DFT results

With PBEsol+D3, we obtain for substitutional germanium on the gallium site (Ge(Ga)) (site 4 of 5) in orthorhombic Ga5AlP2As4 in Pmm2 (1 in 10) (remark: doubtful: it includes the strain energy of another functional's geometry) a ΔE_sub of 1.4 eV.
With PBEsol, we obtain for orthorhombic Sc4CP2 in Pbam a ΘD (elastic) of 553.7 K.
Calculations on the (101) face of tetragonal SrBe2P2 in I4/mmm (10.5 Å film) with HSE06 yield an E_vac − E_CBM of 3.7 eV.
Calculations on hexagonal Hf3Ti2In3 in P63/mcm with PBEsol yield a density of electronic states g(E) within roughly 0.4 eV on either side of the Fermi level of 1.046 states/eV per atom, a G_VRH of 52.16 GPa, a Young's modulus (Voigt–Reuss–Hill average) of 135.9 GPa, an elastic stiffness coefficient c11 of 195.2 GPa, an elastic stiffness coefficient c12 of 104.2 GPa and an elastic stiffness coefficient c13 of 65.97 GPa.
Calculations on the (100) surface of CaPd2SiP in I4mm (8.2 Å film) with PET-OMAD-S (machine-learned potential) yield a surface energy σ of 1.2 J/m2.
With PET-MAD-S 1.6 (machine-learned potential), we obtain for Zn substituting for In (next to 4 Po) in AgIn2Po3At in P1 (1 in 8) a ΔE_sub of 0.4 eV.
Calculations on a thin (110)-oriented layer of Ga2NP (about 9 Å thick (on the ordered crystal's own axes), with As for the outermost P) with sX-LDA yield an E_vac − E_CBM of 4.0 eV.
With r2SCAN, we obtain for the (11-20) surface of Al2PAs in R-3m (9.0 Å film) a surface energy σ of 0.7 J/m2.
Calculations on tetragonal TaPt8 in I4/mmm with PBEsol yield a bulk elastic modulus of 287 GPa.
Calculations on Ga substituting for Sn in SnH2F2 in P21 (1 in 6) with DD-RSH-CAM (remark: doubtful) yield a calculated largest Eg near the Fermi energy of 4.028 eV.
With HISS+SOC, we obtain for the (100) surface of MgY2Ga2 in P4/mbm (14.6 Å film) a calculated band gap of 0.0 eV.
With PBEsol, we obtain for a neutral Au vacancy (next to 3 In and 6 Sc) in ScAuIn in P-62m (27-atom cell, from the pure elements) a defect formation energy of 2.3 eV.